Calculated properties

Formula; Space group; Case; Theory; Remark; Result
GeSi3; P-4m2; Co on Si's site, an ordered alloy, on the 1c site with 4 Si neighbours at a mean 2.36 Å, in the growth that favours it most, with chemical potentials relative to the elements of -1.23 eV for Co and 0 eV for Si; r2SCAN with HSE06 band edges; "an unsure finite-size correction; not checked against measurements"; defect formation energy at the valence band maximum (q = -3) 6.47 eV
CaCu2P2; I4/mmm; r2SCAN structure; r²SCAN; -; "(ρ₀λ)_a, constant mean free path 32.5 ×10⁻¹⁶ Ω m²; ρλ along the c axis at constant λ 25.6 ×10⁻¹⁶ Ω m²; product of bulk resistivity and electron mean free path ρ0λ (constant λ, conductivity averaged over directions) 29.8 ×10⁻¹⁶ Ω m²"
bare Ru(0001); -; "reaction HfCp2Me2 → C12H15Hf* + H* (by C-H scission; HfCp2Me2 = bis(cyclopentadienyl)dimethylhafnium), 1.01 nm² cell"; rev-vdW-DF2//r2SCAN+rVV10; not checked against measurements; reaction energy to the adsorbed products, relative to the separated reactants -1.85 eV
alpha-quartz SiO2; P3221; Cr on Si's site, charge -2, spin 2, about C2 symmetry, nucleus: O with 1 Si at 1.56 Å and 1 Cr at 1.98 Å, 1.98 Å from the atom with the most spin, mean of 2 alike; r2SCAN on HSE06 geometries; -; "nuclear quadrupole coupling constant of ¹⁷O -2.90 MHz; net unpaired spin inside the atomic Voronoi polyhedron 0.071 electrons"
amorphous In-Ga-Zn oxide (In:Ga:Zn = 4:2:3); -; "O atom (of a hydroxyl; neighbours In at 2.26 Å (which has 5 O), In at 2.27 Å (6 O), In at 2.31 Å (4 O); H at 0.997 Å; 1.0 Å from the defect) at an O vacancy holding two H (charge +2; as one H on metal and a hydroxyl; the missing O was bonded to 3 In; nearest metals In at 2.0 Å, In at 2.2 Å, In at 2.2 Å, Ga at 3.0 Å and Zn at 3.1 Å)"; LAK ΔSCF on r2SCAN geometries; "a learned potential made the glass; without the cell's charged background, about 0.2 eV higher per unit of positive charge"; O 1s binding energy relative to the average for oxygen in the defect-free film 1.52 eV
gaseous ZnHMe; -; name: hydrido(methyl)zinc; binary-encounter-Bethe (BEB) theory on Hartree-Fock orbitals with an ωB97M-V threshold; not checked against measurements; "maximum total electron-impact ionization cross section 6.42 Å²; electron energy E_max at peak ionization cross section 75 eV"
vacancy of Pd in free-standing monolayer PdS2 (pentagonal); -; -; HSE; -; "most stable charge state for EF at midgap 0.00 e; upper limit of the stable charge-state range 0.00 e; lowest stable charge state -1 e"
SiGe:C (F-43m, N_C = 3.7×10²⁰ cm⁻³, 1.56% of Ge sites); -; ordered alloy, periodic array of neutral dopants, at the undoped r2SCAN lattice, no spin-orbit coupling; LAK on r2SCAN geometries; not checked against measurements; "CB group velocity divided by that of the pristine host, corrected for supercell folding and taken at the level one electron per impurity atom would reach 0.95; spectral weight of the unfolded conduction band at the level corresponding to one electron per dopant 78 %; proportion of conduction-band wavefunction weight on C sites at EF assuming one electron per dopant 3.4 %; projection of the pristine host conduction band onto the atom the dopant replaces, at the Fermi energy assuming one electron per dopant 0.8 %"